r²SCAN+rVV10 predicts that the (100) surface of W4Mo [C2/m] (19.3 Å film) has a near-Fermi-level density of states (DOS, window half-width ≈ 0.2 eV) of 0.547 states/eV per atom.

LDA gives the (110) surface of B2 CoFe [Pm-3m] (12.1 Å film) a near-Fermi-level density of states (DOS, window half-width ≈ 0.2 eV) of 0.828 states/eV per atom, a spin polarization near EF of -57.12 % and a largest local magnetic moment (spin contribution) of 2.795 μB.

PBE gives a (001) film of BaSi (about 10 Å thick) a near-Fermi-level density of states (DOS, window half-width ≈ 0.2 eV) of 0.738 states/eV per atom.

r²SCAN predicts that fluorite-type CuAl2 (111) (9.9 Å film) has a near-Fermi-level density of states (DOS, window half-width ≈ 0.2 eV) of 0.498 states/eV per atom.

PBEsol gives PtRh (11-20) [R-3m] (9.5 Å film) a near-Fermi-level density of states (DOS, window half-width ≈ 0.2 eV) of 1.790 states/eV per atom.

RPBE+D3 gives Be2CaGe2 [P4/nmm] a near-Fermi-level density of states (DOS, window half-width ≈ 0.2 eV) of 0.160 states/eV per atom.

LDA predicts that a (001) film of ThN (about 13 Å thick, with Hf for the outermost Th) has a near-Fermi-level density of states (DOS, window half-width ≈ 0.2 eV) of 0.432 states/eV per atom.

vdW-DF-cx predicts that Zr2HfN3 (10-10) [P-3m1] (8.3 Å film) has a near-Fermi-level density of states (DOS, window half-width ≈ 0.2 eV) of 0.482 states/eV per atom.

PBE+D3(BJ) gives Sn2GeSi [R3m] a near-Fermi-level density of states (DOS, window half-width ≈ 0.2 eV) of 0.176 states/eV per atom and an average electron speed at the Fermi level of 4.666 10⁵ m/s.

PBEsol predicts that a (110) film of In2CuAu3 (about 8 Å thick, with Al for the outermost In) (remark: doubtful) has a near-Fermi-level density of states (DOS, window half-width ≈ 0.2 eV) of 0.336 states/eV per atom.

PBE gives Ni2Fe5 [C2/m] a near-Fermi-level density of states (DOS, window half-width ≈ 0.2 eV) of 0.911 states/eV per atom, a spin polarization near EF of -35.85 % and a largest local magnetic moment (spin contribution) of 2.436 μB.

r²SCAN+rVV10 gives the (11-20) surface of TiMoC [P3m1] (4.5 Å film) a near-Fermi-level density of states (DOS, window half-width ≈ 0.2 eV) of 0.720 states/eV per atom.

PBEsol predicts that a (001) film of Al2CuMg (about 11 Å thick, with Ga for the outermost Al) (remark: doubtful) has a near-Fermi-level density of states (DOS, window half-width ≈ 0.2 eV) of 0.489 states/eV per atom.

PBE gives WTaSi4 (010) [Cmmm] (16.0 Å film) a near-Fermi-level density of states (DOS, window half-width ≈ 0.2 eV) of 0.356 states/eV per atom.

PBE predicts that the (110) surface of LaAu [Pm-3m] (15.8 Å film) has a near-Fermi-level density of states (DOS, window half-width ≈ 0.2 eV) of 0.941 states/eV per atom.

WC predicts that Fe2O3 (0001) [R-3c] (8.9 Å film) has a near-Fermi-level density of states (DOS, window half-width ≈ 0.2 eV) of 1.006 states/eV per atom, a spin polarization near EF of -49.18 % and a largest local magnetic moment (spin contribution) of 3.346 μB.

LDA (VWN) predicts that a sheet of 3R-NbS2 [R3m] (3 layers) has a near-Fermi-level density of states (DOS, window half-width ≈ 0.2 eV) of 0.847 states/eV per atom.

r²SCAN predicts that Ti2BC (100) [P21/m] (13.1 Å film) has a near-Fermi-level density of states (DOS, window half-width ≈ 0.2 eV) of 0.276 states/eV per atom.

LDA predicts that TiN (001) (6.3 Å film) has a near-Fermi-level density of states (DOS, window half-width ≈ 0.2 eV) of 0.378 states/eV per atom.

PBE predicts that Ba2N (11-20) [R-3m] (4.0 Å film) (remark: doubtful) has a near-Fermi-level density of states (DOS, window half-width ≈ 0.2 eV) of 0.489 states/eV per atom.

PBE predicts that CuHf (110) [Pm-3m] (9.0 Å film) has a near-Fermi-level density of states (DOS, window half-width ≈ 0.2 eV) of 1.174 states/eV per atom.

optB88-vdW gives the (10-10) surface of Ti2HfCN2 [P-3m1] (10.7 Å film) a near-Fermi-level density of states (DOS, window half-width ≈ 0.2 eV) of 0.378 states/eV per atom.

MS2 predicts that Ta2CAl [R-3m] has a near-Fermi-level density of states (DOS, window half-width ≈ 0.2 eV) of 0.641 states/eV per atom and an average electron speed at the Fermi level of 4.148 10⁵ m/s.

PBE+D3(BJ) gives a sheet of Pt3VSe8 [P-3m1] (1 layer) a near-Fermi-level density of states (DOS, window half-width ≈ 0.2 eV) of 0.330 states/eV per atom, a spin polarization near EF of 78.99 % and a largest local magnetic moment (spin contribution) of 1.254 μB.

r²SCAN predicts that ZrTi2CN2 (11-20) [P3m1] (7.7 Å film) has a near-Fermi-level density of states (DOS, window half-width ≈ 0.2 eV) of 0.370 states/eV per atom.

r²SCAN predicts that TiAl3-type Pt3V (100) (3.8 Å film) has a near-Fermi-level density of states (DOS, window half-width ≈ 0.2 eV) of 0.959 states/eV per atom, a spin polarization near EF of 38.05 % and a largest local magnetic moment (spin contribution) of 1.162 μB.

LDA gives MoPt2-type VPt2 [Immm] a near-Fermi-level density of states (DOS, window half-width ≈ 0.2 eV) of 0.725 states/eV per atom and an average electron speed at the Fermi level of 4.425 10⁵ m/s.

r²SCAN+SOC predicts that CuPt-ordered Ga2AsSb [R3m] (remark: doubtful) has a near-Fermi-level density of states (DOS, window half-width ≈ 0.2 eV) of 0.012 states/eV per atom.

optB86b-vdW predicts that rhombohedral Sb (10-11) (7.2 Å film) has a near-Fermi-level density of states (DOS, window half-width ≈ 0.2 eV) of 0.166 states/eV per atom.

revPBE gives α-Sr2VO4 [I4/mmm] a near-Fermi-level density of states (DOS, window half-width ≈ 0.2 eV) of 0.349 states/eV per atom, a spin polarization near EF of 86.13 % and a largest local magnetic moment (spin contribution) of 0.838 μB.

PBE gives a (111) film of Ag (about 10 Å thick, with Au for the outermost Ag) (remark: doubtful) a near-Fermi-level density of states (DOS, window half-width ≈ 0.2 eV) of 0.290 states/eV per atom.

PBEsol predicts that ordered TiGa0.5Al0.5 (110) [P4/mmm] (8.0 Å film) has a near-Fermi-level density of states (DOS, window half-width ≈ 0.2 eV) of 1.105 states/eV per atom.